DFT results

TaTe5 in Cmcm by rev-vdW-DF2 => E_form -0.14 eV per atom
α-Ga2O3 by r²SCAN+U => E_form -2.16 eV per atom; vs experiment: Ga2O3 (monoclinic, C2/m): formation enthalpy = -1089.1 kJ/mol (298 K)
SrGe2O5 in Pbam by DFT (r2SCAN) => E_form -2.22 eV per atom
NdLuF6 in Pmc2_1 by DFT (r2SCAN) => E_form -4.42 eV per atom
TaCu3 in P4/nmm by DFT (r2SCAN) => E_form 0.04 eV per atom
PtTe4 in R-3m by r²SCAN+D4 => E_form -0.11 eV per atom
LiAlSi2As4 in I-4 by DFT (r2SCAN) => E_form -0.36 eV per atom
AlTiB2O6 in C2/c by r²SCAN+U => E_form -3.00 eV per atom